Simulation summary

Compound, System, Theory, Remark, Initial-state In 1s core-level binding energy shift relative to the In average in the defect-free film [eV], Change in the atom's initial-state In 1s binding energy on introducing the defect [eV]
a-InGaZnO4 cooled at a rate of 270 × 10¹² K/s, "In atom (bonded to 6 O; to 5 O without the defect; 3.02 Å from the defect) at interstitial H (charge -1; as a hydroxyl; nearest metals Zn at 2.5 Å, In at 2.7 Å, Ga at 2.9 Å, In at 3.0 Å and In at 3.0 Å)", r²SCAN, "not checked against measurements; a learned potential made the glass; it may ionize in a larger cell; metals trap two of the electrons, and in HSE06 such forms are almost never as stable as charge +1; without the cell's charged background, about 0.2 eV higher per unit of positive charge; with the core hole its sign may differ", -0.16, -0.22